YIrZn (space group Cmcm, #63), neutral Zn antisite on the Ir site, supercell size: 36 atoms, reference: pure elements by r2SCAN+SOC -> formation enthalpy 0.83 eV
PdAl6Ge2 (space group P31m), neutral Ge vacancy, 27-atom cell, from the pure elements by PET-MAD-S 1.6 (machine-learned potential) -> formation enthalpy 0.21 eV
cesium magnesium tribromide (CsMgBr3) (space group P63/mmc, #194), neutral missing Cs atom, supercell size: 30 atoms, reference: pure elements by SevenNet-l3i5 (machine-learned potential) -> formation enthalpy 3.42 eV
Rh2Pt (space group Pnma), neutral Rh vacancy (site 1 of 2), 24-atom cell, Rh-rich by r²SCAN -> formation enthalpy 1.29 eV
ordered Sn0.4375Ge0.5625 (space group Cm, #8), neutral missing Sn atom (site 4 of 7), 48-atom cell, Sn-rich growth conditions by r2SCAN+D3(BJ)-ATM (remark: doubtful: it includes the strain energy of another functional's geometry) -> formation enthalpy 2.51 eV
Ca4Au3Sb (space group I4/mmm, #139), neutral missing Ca atom, supercell size: 32 atoms, reference: pure elements by r²SCAN (remark: doubtful) -> formation enthalpy 1.96 eV
CdHg2SeTe2 (space group Imm2, #44), neutral Te interstitial, supercell size: 30 atoms, reference: pure elements by HSE (remark: doubtful: it includes the strain energy of another functional's geometry) -> formation enthalpy 1.22 eV
NaLiSiH6 (space group P312, #149), neutral Na antisite on the Si site, supercell size: 72 atoms, reference: pure elements by MS2 (remark: doubtful: it includes the strain energy of another functional's geometry) -> formation enthalpy 7.30 eV
Ti3Ir2Si3 (space group Cmcm, #63), neutral missing Ti atom (10-fold site), supercell size: 48 atoms, reference: pure elements by r2SCAN+SOC (remark: doubtful: it includes the strain energy of another functional's geometry) -> formation enthalpy 3.19 eV
SrPdNiSb2 (space group P4/nmm, #129), neutral Ni antisite on the Pd site, supercell size: 30 atoms, reference: pure elements by PET-OMat-S (machine-learned potential) -> formation enthalpy 0.50 eV
Hf2AlSi2 (space group Immm), neutral Si vacancy, 30-atom cell, from the pure elements by r²SCAN -> formation enthalpy 1.42 eV
chromium oxytrifluoride (CrOF3) (space group P41, #76), neutral missing O atom, supercell size: 40 atoms, reference: pure elements by r2SCAN+rVV10 -> formation enthalpy 1.10 eV
VNi2Si3 (space group P-4m2, #115), neutral Si antisite on the vanadium site, supercell size: 24 atoms, reference: pure elements by r²SCAN (remark: doubtful: it includes the strain energy of another functional's geometry) -> formation enthalpy 0.03 eV
SiBiTe3, neutral Si antisite on the Bi site in a sheet, supercell size: 30 atoms, reference: pure elements by HSE -> formation enthalpy 1.56 eV
LaCoN3 (space group P-1), neutral Co vacancy, 30-atom cell, from the pure elements by r²SCAN -> formation enthalpy 0.96 eV
Ta3WS6Te2 (space group P1, #1), neutral missing S atom (site 4 of 6), supercell size: 24 atoms, reference: pure elements by PET-OMat-S (machine-learned potential) (remark: doubtful: it includes the strain energy of another functional's geometry) -> formation enthalpy 3.07 eV
SrAl3Si (space group I4mm, #107), neutral missing Al atom (4-fold site), supercell size: 45 atoms, reference: pure elements by r²SCAN -> formation enthalpy 0.47 eV
Ti2TaB6 (space group P-31m, #162), neutral missing Ta atom, supercell size: 54 atoms, reference: pure elements by PET-OMat-S (machine-learned potential) -> formation enthalpy 3.45 eV
Pb3SnS3Se (space group Cm, #8), neutral Se antisite on the Sn site (next to 3 S and 3 Se), supercell size: 48 atoms, reference: pure elements by r²SCAN (remark: doubtful: it includes the strain energy of another functional's geometry) -> formation enthalpy 1.45 eV
ordered Cd0.8Zn0.2Te (space group I-4m2, #119), neutral missing Cd atom (site 2 of 2), supercell size: 30 atoms, reference: pure elements by SOGGA11 (remark: doubtful: it includes the strain energy of another functional's geometry) -> formation enthalpy 3.08 eV
Ca2Pt7CuP3 (space group I-4m2, #119), neutral Cu interstitial, supercell size: 26 atoms, reference: pure elements by OFR2 (remark: doubtful: it includes the strain energy of another functional's geometry) -> formation enthalpy 0.53 eV
WAs2 (space group C2/m), neutral W interstitial, 36-atom cell, W-rich by r²SCAN -> formation enthalpy 4.30 eV
Co6NiGe4 (space group P3m1, #156), neutral missing Co atom (site 1 of 6), supercell size: 33 atoms, reference: pure elements by GGA-PBEsol -> formation enthalpy 0.96 eV
InGaAsSb (space group P-4m2, #115), neutral Ga antisite on the In site, supercell size: 32 atoms, reference: pure elements by mBEEF (remark: doubtful: it includes the strain energy of another functional's geometry) -> formation enthalpy -0.08 eV
Ti4Pt3NiGe4 (space group Amm2, #38), neutral missing Ge atom (next to 4 Pt), supercell size: 24 atoms, reference: pure elements by AM05 (remark: doubtful: it includes the strain energy of another functional's geometry) -> formation enthalpy 3.89 eV
ordered Li2S0.5Se0.5 (space group P4/mmm, #123), neutral missing S atom, supercell size: 48 atoms, reference: pure elements by MACE-MPA-0 (machine-learned potential) -> formation enthalpy 4.25 eV
GaSF, neutral missing S atom in a sheet, supercell size: 48 atoms, reference: pure elements by r2SCAN+D3(BJ) -> formation enthalpy 3.57 eV
Ba2LaFe3O9 (space group P-3m1, #164), neutral missing Fe atom (site 2 of 2), supercell size: 45 atoms, reference: pure elements by GGA-PBEsol -> formation enthalpy 3.23 eV
Y3Sc4InN8 (space group P-4m2), neutral N vacancy (site 4 of 4), 32-atom cell, from the pure elements by r2SCAN+D3(BJ) -> formation enthalpy 3.30 eV
Ba4In2O (space group P21/m, #11), neutral missing O atom, supercell size: 28 atoms, reference: pure elements by r2SCAN+D3(BJ) (remark: doubtful: it includes the strain energy of another functional's geometry) -> formation enthalpy 5.81 eV
In3Al3PAs5 (space group P1, #1), neutral missing In atom (site 3 of 3), supercell size: 36 atoms, reference: pure elements by r²SCAN -> formation enthalpy 3.91 eV
Ti2Mo2S5Te3 (space group P3m1, #156), neutral missing S atom (site 4 of 5), supercell size: 36 atoms, reference: pure elements by rVV10 -> formation enthalpy 3.12 eV